Computed values

PtNiCu₃ [Imm2]
functional: r²SCAN
unit cell dimension a: 2.658 angstrom
lattice parameter b: 3.520 angstrom
cell length c: 12.95 angstrom
ρ: 12.18 g/cm^3
mean NN distance: 2.482 angstrom
closest atom–atom distance: 2.438 angstrom

Ti₂PtNiCu₂Al₂ [P4̄m2], vanadium atom occupying a Ti lattice site, 1 out of 8
functional: GGA-PBEsol
unit cell dimension a: 4.194 angstrom
cell length c: 6.076 angstrom
mean dopant–neighbour distance over the 14 closest atoms: 2.741 angstrom
volume change per atom: -0.582 %